DFT results

When a thin (100)-oriented layer of WPd3 (approximately 9 Å in thickness, {0001}-oriented in the parent hexagonal frame, nickel in place of the outermost palladium) is calculated with r²SCAN, the work function is 5.04 eV.
When a thin (110)-oriented layer of SrCaAuAg (~8 Å thick, outermost Ag replaced by Cu) is calculated with r²SCAN, the work function is 2.59 eV.
When the (110) surface of HfTiCu in P4/nmm (4.3 Å film) is calculated with r²SCAN+rVV10, the work function is 4.14 eV.
When the (001) facet of FeNi2 in #63 (3.5 Å thin film) is calculated with HISS (remark: doubtful: the cells may be in different spin or electronic states, so their differences needn't come from the stated change), the work function is 3.92 eV.